DFT results

YLi₂AsO₄ (P2/m) by r2SCAN meta-GGA => average volume per atom 11.3 Å3/atom
FePd (iron palladium) (Pmma) by EAM (force field) => average volume per atom 13.4 Å3/atom
BiSeCl (bismuth selenochloride) (P2₁/m) by r²SCAN+D3(BJ) => average volume per atom 30.0 Å3/atom
Pb4GeSi7 (P3m1), at 2 GPa by DFT (PBEsol) => average volume per atom 24.4 Å3/atom